compound & symmetry & system & theory & remark & result \\
\hline
ordered Hf₀.₃₇₅Ti₀.₆₂₅N & P2/m & - & PET-OMat-S (machine-learned potential) & - & shear modulus (Hill average) 146.2 GPa; Young's modulus (Hill average) 367.8 GPa; Poisson's ratio (Hill average) 0.258; longitudinal speed of sound in a polycrystal 7.135 km/s; transverse speed of sound in a polycrystal 4.076 km/s; elastic Debye temperature 616.6 K \\
AlGaLi₂O₄ & C2/m & - & SevenNet-l3i5 (machine-learned potential) & - & shear modulus (Hill average) 77.03 GPa; Young's modulus (Hill average) 194.2 GPa; Poisson's ratio (Hill average) 0.261; longitudinal speed of sound in a polycrystal 7.590 km/s; transverse speed of sound in a polycrystal 4.317 km/s; elastic Debye temperature 692.9 K \\
ruthenium monosilicide & P2₁3 & on the lattice of CoSi & PBE & - & shear modulus (Hill average) 193.6 GPa; Young's modulus (Hill average) 516.8 GPa; elastic constant C11 765.0 GPa; elastic constant C12 400.6 GPa; elastic constant C44 201.6 GPa \\
Zn2PI & P3m1 & - & MACE-MPA-0+D3(BJ) (machine-learned potential) & - & shear modulus (Hill average) 9.56 GPa; Young's modulus (Hill average) 26.54 GPa; elastic constant C11 85.74 GPa; elastic constant C12 47.68 GPa; elastic constant C13 13.61 GPa; elastic constant C33 55.56 GPa \\
In₃Li & Pm3̄m & - & PET-OMAD-S (machine-learned potential) & - & shear modulus (Hill average) 14.17 GPa; Young's modulus (Hill average) 37.99 GPa; elastic constant C11 58.98 GPa; elastic constant C12 29.96 GPa; elastic constant C44 13.95 GPa; Poisson's ratio (Hill average) 0.340 \\
scandium antimonide & P6₃/mmc & - & PET-OMat-S (machine-learned potential) & - & shear modulus (Hill average) 11.72 GPa; Young's modulus (Hill average) 32.69 GPa; Poisson's ratio (Hill average) 0.395 \\
GePdPtSi & Pm & - & PET-OMat-S (machine-learned potential) & - & shear modulus (Hill average) 50.09 GPa; Young's modulus (Hill average) 134.7 GPa \\
zinc-blende Si₀.₅Ge₀.₅ & - & - & PBE & - & shear modulus (Hill average) 55.32 GPa; Young's modulus (Hill average) 133.1 GPa; energy relative to the P3m1 structure -8.51 meV/atom \\
HfGeSi2O8 & Cmm2 & - & MACE-MPA-0 (machine-learned potential) & - & shear modulus (Hill average) 150.7 GPa; Young's modulus (Hill average) 374.1 GPa \\
ordered W₀.₅Mo₀.₅N & P3m1 & - & PET-OMAD-S (machine-learned potential) & - & shear modulus (Hill average) 205.8 GPa; Young's modulus (Hill average) 518.4 GPa; highest zone-centre vibration of the computed cell 632.0 cm⁻¹; energy relative to the P-6m2 order with 12% unlike pairs -2.298 meV/atom \\
PtSiTi & F4̄3m & on the lattice of TiNiSi & PBE & - & shear modulus (Hill average) 81.44 GPa; Young's modulus (Hill average) 225.9 GPa; elastic constant C11 409.0 GPa; elastic constant C12 295.7 GPa; elastic constant C44 103.9 GPa \\
ZnTaO3 & Pm-3m & - & SevenNet-0 (machine-learned potential) & - & shear modulus (Hill average) 56.88 GPa; Young's modulus (Hill average) 155.4 GPa; elastic constant C11 339.1 GPa; elastic constant C12 120.1 GPa; elastic constant C44 35.51 GPa; Poisson's ratio (Hill average) 0.366 \\
InN₃Sc₂ & Immm & - & PBE & - & shear modulus (Hill average) 117.6 GPa; Young's modulus (Hill average) 291.0 GPa \\
NaPSn & P6₃mc & - & PET-OMAD-S (machine-learned potential) & - & shear modulus (Hill average) 17.93 GPa; Young's modulus (Hill average) 44.97 GPa; elastic constant C11 70.72 GPa; elastic constant C12 18.95 GPa; elastic constant C13 15.62 GPa; elastic constant C33 41.83 GPa \\
S₄WZr & P6̄m2 & - & LDA & - & shear modulus (Hill average) 27.36 GPa; Young's modulus (Hill average) 71.34 GPa; elastic constant C11 178.9 GPa; elastic constant C12 83.81 GPa; elastic constant C13 13.01 GPa; elastic constant C33 66.37 GPa \\
GaIn₂Sb₃ & Imm2 & - & PBEsol & - & shear modulus (Hill average) 22.89 GPa; Young's modulus (Hill average) 58.77 GPa; Poisson's ratio (Hill average) 0.284; Vickers hardness (empirical estimate) 3.457 GPa; longitudinal speed of sound in a polycrystal 3.660 km/s; transverse speed of sound in a polycrystal 2.012 km/s \\
AgAu3Cu2Sn2 & Pm & - & PET-MAD-S 1.6 (machine-learned potential) & - & shear modulus (Hill average) 15.82 GPa; Young's modulus (Hill average) 44.91 GPa; Poisson's ratio (Hill average) 0.420; longitudinal speed of sound in a polycrystal 3.062 km/s; transverse speed of sound in a polycrystal 1.139 km/s; elastic Debye temperature 146.6 K \\
GaLaPb & P6₃/mmc & - & MACE-MPA-0 (machine-learned potential) & - & shear modulus (Hill average) 14.56 GPa; Young's modulus (Hill average) 39.90 GPa; elastic constant C11 68.39 GPa; elastic constant C12 52.99 GPa; elastic constant C13 38.66 GPa; elastic constant C33 65.62 GPa \\
PbSeTeZn & R3m & - & SevenNet-0 (machine-learned potential) & doubtful: the cell is unstable against strain in DFT & shear modulus (Hill average) 6.36 GPa; Young's modulus (Hill average) 17.90 GPa; elastic constant C11 41.29 GPa; elastic constant C12 24.43 GPa; elastic constant C13 27.08 GPa; elastic constant C33 56.75 GPa \\
TlSbO3 & R-3 & - & PBE & - & shear modulus (Hill average) 10.89 GPa; Young's modulus (Hill average) 27.52 GPa; elastic constant C11 111.7 GPa; elastic constant C12 46.51 GPa; elastic constant C13 2.03 GPa \\
Fe₃Ni₅ & Pm & - & MACE-MPA-0 (machine-learned potential) & - & shear modulus (Hill average) 76.39 GPa; Young's modulus (Hill average) 200.7 GPa; Poisson's ratio (Hill average) 0.314; longitudinal speed of sound in a polycrystal 5.778 km/s; transverse speed of sound in a polycrystal 3.010 km/s; elastic Debye temperature 446.2 K \\
CGePb₂ & Cm & - & SevenNet-l3i5 (machine-learned potential) & - & shear modulus (Hill average) 13.86 GPa; Young's modulus (Hill average) 37.72 GPa \\
ordered HgSe₀.₅Te₀.₅ & R3m & - & rev-vdW-DF2 & - & shear modulus (Hill average) 10.60 GPa; Young's modulus (Hill average) 29.16 GPa; elastic constant C11 57.52 GPa; elastic constant C12 31.70 GPa; elastic constant C13 27.86 GPa; elastic constant C33 63.00 GPa \\
InN₄ScY₂ & R3m & - & PET-OMat-S+D3(BJ) (machine-learned potential) & - & shear modulus (Hill average) 104.0 GPa; Young's modulus (Hill average) 258.9 GPa; elastic constant C11 325.4 GPa; elastic constant C12 99.47 GPa; elastic constant C13 87.92 GPa; elastic constant C33 319.6 GPa \\